Crystal	Functional	Result
oxygen adlayer on a Re(0001) slab strained by -0.4%	r²SCAN (our DFT code, cutoff ev: 450, free layers: 4, k points: 16, layers: 8)	O adsorption energy at 1/4 ML -3.83 eV; change in work function at 1/4 ML 0.08 eV
Σ3(112) boundary in copper with C occupying interstitial void 1 and S substituting for Cu at the compressed site	PET-MAD (a learned potential)	segregation energy per defect -0.0100 eV; excess volume 1.59 Å
O_ads on Ir/Pt(111) capped with one monolayer of Ti (strain = +0.6%)	RPA (GPAW)	O adsorption energy at 1/4 ML -6.24 eV
H3Si–OH bond insertion by AlCl	MP2 (Psi4)	insertion barrier 43.04 kJ/mol
Si/amorphous Ni0.50Si0.50 interface (sample 3) with P in place of Si at site 4 of layer 1 (neighboring atoms: 1 Ni and 4 Si)	r²SCAN (our DFT code, on VASP's structure)	segregation energy from the bulk -0.68 eV; shift of the electron barrier -0.321 eV
Σ7(123) grain boundary in Cu with O at interstitial site 1	r²SCAN (CP2K, on a learned potential's structure, mesh ang: 28, transmission mesh ang: 130)	specific resistance 0.795 fΩ m²
oxygen on a monolayer of Pd on Pd on Pt(111) at +2.2% strain	BEEF-vdW (VASP, free layers: 3, k points: 12, layers: 7)	O adsorption energy at 1/4 ML -1.19 eV; O adsorption energy from 1/4 to 1/2 ML -0.65 eV; O adsorption energy from 1/2 to 1 ML 0.42 eV
silicon contacted by amorphous Ti0.50Si0.50 (sample 6) with B in place of Si at site 3 of plane 5 (4 neighboring Si atoms)	HSE06+SOC	segregation energy from the bulk -0.57 eV; shift of the electron barrier 1.12 eV